Computed values

An O atom (of a hydroxyl; neighbours Ga at 1.84 Å (which has 4 O), In at 2.12 Å (5 O); H at 1.004 Å; 1.0 Å from the defect) at interstitial H (charge +1; as a hydroxyl; nearest metals Ga at 2.4 Å, In at 2.6 Å, Zn at 2.7 Å, Zn at 2.7 Å and Ga at 2.9 Å) in a-InGaZnO4 cooled at a rate of 3 × 10¹² K/s was studied in r2SCAN ΔSCF (remark: a learned potential made the glass; without the cell's charged background, about 0.2 eV higher per unit of positive charge), where its core-level O 1s binding-energy shift (relative to its element's mean in the defect-free film) equals 1.38 eV.